Crystal; Space group; Case; Theory; Surface energy σ [J m-2]
PbW2Re2O12; Fmmm; (120) surface; DFT-r2SCAN; 0.96